First-principles data

1. Sn5Ge6Si5 [P1], neutral Sn-on-Ge antisite (site 5 of 6), 32-atom cell: HSE03 calculated HOMO-LUMO gap 0.149 eV
2. In<sub>7</sub>Ag [P-6m2]: PBEsol ΔH<sub>f</sub> 0.05 eV per atom
3. Hf<sub>2</sub>PtSe<sub>4</sub>Te<sub>2</sub> [Cm]: HISS calculated min. direct gap 1.097 eV
4. ordered InTe<sub>0.25</sub>Se<sub>0.375</sub>S<sub>0.375</sub>, N replacing Se (N<sub>Se</sub>) (site 3 of 3) in a sheet, 1 in 6: LDA (remark: doubtful) ionization energy 5.53 eV
5. Au<sub>5</sub>Zn<sub>4</sub>Ge (101) surface [P4/mmm], 12.5 Å film: PBEsol E<sub>surf</sub> 1.09 J m⁻²
6. ordered Hf<sub>0.5</sub>Zr<sub>0.5</sub>S<sub>2</sub> [Cm]: rev-vdW-DF2 cell volume per atom 22.5 Å³ per atom
7. V<sub>3</sub>WC<sub>4</sub> [Fmm2]: PET-OMat-S (machine-learned potential) arithmetic mean of the Voigt and Reuss shear moduli 181.2 GPa, VRH Young's modulus 458.9 GPa, ω<sub>max</sub>(Γ) of the simulation cell 660.7 cm-1, excess enthalpy over a mechanical mixture of P-6m2 VC and P-6m2 WC -0.041 meV atom⁻¹, polycrystalline Poisson's ratio ν (Hill average) 0.266, polycrystalline longitudinal elastic wave velocity v<sub>l</sub> 8.246 km/s
8. Hf5Ge3 [P63/mcm], Sc substituting for Hf (8-fold site), 1 in 20: PBEsol near-Fermi-level density of states (DOS, window half-width ≈ 0.4 eV) 0.505 states/eV per atom
9. HfTiCrIr [I4/mmm]: r2SCAN (remark: doubtful) polycrystalline Poisson's ratio ν (Hill average) 0.288, polycrystalline longitudinal elastic wave velocity v<sub>l</sub> 4.784 km/s, transverse acoustic velocity v<sub>T</sub> in polycrystalline form 2.610 km/s, Debye temperature from elastic wave velocities 345.5 K
10. ordered In<sub>0.75</sub>Al<sub>0.25</sub>As<sub>0.5</sub>Sb<sub>0.5</sub> [C2], Si replacing Al (Si<sub>Al</sub>), 1 in 5: PBEsol (remark: doubtful) energy of substitution 0.96 eV
11. Mn<sub>4</sub>Co<sub>3</sub>Ni [I4/mmm]: PBEsol transverse acoustic velocity v<sub>T</sub> in polycrystalline form 3.567 km/s, Debye temperature from elastic wave velocities 526.9 K
12. HfAuAl [P31m]: r2SCAN a 6.777 angstrom, unit-cell parameter c 4.108 angstrom
13. Cs2Ni3Te4 [Fmmm], (110) surface, 11.4 Å film: WC calculated band gap 0.00 eV
14. CdI2-type tin diselenide, Li replacing Sn (Li<sub>Sn</sub>), 1 in 9: rev-vdW-DF2 energy of substitution 0.85 eV
15. WCr<sub>4</sub> [I4/m], neutral O at an interstitial site (O<sub>i</sub>), 25-atom cell: r2SCAN-L near-Fermi-level density of states (DOS, window half-width ≈ 0.4 eV) 0.858 states/eV per atom
16. AgSn<sub>2</sub>As<sub>3</sub> [Cc]: PBEsol a 7.349 angstrom, b 12.80 angstrom, unit-cell parameter c 7.386 angstrom, volumetric mass density 5.773 g cm⁻³, average distance from each atom to its closest neighbor 2.555 angstrom, conventional-cell β 109.3 degrees